First-principles data

Compound & Symmetry & Case & observed & Functional & Remark & Result \\
\hline
cubic AlNi$_{3}$ & No. 225 & - & - & LDA & - & ⟨v$_{F}$⟩ 3.254 10⁵ m/s \\
orthorhombic HFeO$_{2}$ & No. 31 & +0.8% biaxial strain in the (001) plane & unstrained HFeO2 (goethite (α), Pnma): density = 4.3 g/cm³ & PBEsol & - & cell parameter a 2.800 Å; unit-cell edge length b 4.237 Å; c-axis lattice parameter 4.669 Å; density ρ 5.327 g/cc; average nearest-neighbor distance 1.355 Å; d$_{min}$(H–first shell) 1.076 Å \\
trigonal Zn$_{2}$SeTe & No. 156 & +3% biaxial strain in the (0001) plane, other dimensions held & unstrained ZnSe0.5Te0.5 (alloy, F-43m): band gap = 2.3 eV & HSE06@PBE & - & calculated energy gap 1.3 eV \\
trigonal Cu$_{3}$AgNb$_{2}$ & No. 156 & - & - & SevenNet-0 (machine-learned potential) & - & ΔH$_{f}$ 0.2 eV per atom \\
cubic AuLi$_{3}$ & No. 225 & - & - & r²SCAN+D4 & doubtful & lowest zone-center optical phonon frequency (negative if imaginary) 184.4 cm-1 \\
monoclinic AlGa$_{5}$P$_{5}$As & No. 8 & +1% biaxial strain in the (001) plane & - & PBE+D3(BJ) & - & calculated smallest direct gap 1.030 eV \\
orthorhombic Zr$_{2}$GeSiO$_{8}$ & No. 47 & - & - & MACE-MPA-0 (machine-learned potential) & - & cell volume per atom 11 Å3/atom \\
ordered InAl0.5Ga0.5O3 & R3 & under biaxial strain of -3% in the (0001) plane & - & revPBE & - & cell volume per atom 11 Å3/atom \\